Calculated properties

With r2SCAN+rVV10, we obtain for CaBeI4 (No. 14) a volume per atom of 36.9 Å^3/atom. With r2SCAN meta-GGA, we obtain for Tb2Se3 (No. 70) a volume per atom of 29.3 Å^3/atom. Calculations on KCr20S32 (No. 12) with r2SCAN meta-GGA (remark: the magnetic order is undecided) yield a maximum local moment m_max of 2.78 Bohr magnetons, a net magnetization of 0.48 T, a magnitude of the spin polarization at the Fermi level of 100 % and an energy advantage of parallel spin alignment over the best alternative arrangement of 0.0 meV per magnetic atom. With HSE06 hybrid DFT, we obtain for Y4Ag3F18 (No. 217) a calculated band gap Eg of 2.42 eV. With r2SCAN meta-GGA, we obtain for TaNi4Zn (No. 216) a net magnetization of 0.00 Bohr magnetons per atom. With HSEsol, we obtain for Cs20As4TeS15F8 (No. 8) a net magnetization of 0.00 Bohr magnetons per atom. Calculations on Zn2As2O7 (P-3) with r2SCAN+rVV10 yield a calculated density of 5.61 g/cm^3, an E_compound − E_competing phases of 165 meV/atom and a crystal binding energy relative to isolated atoms of 4.04 eV per atom. With HSE06+D3, we obtain for BaIn2SiSe2S4 (Fdd2) a net magnetization of 0.00 Bohr magnetons per atom.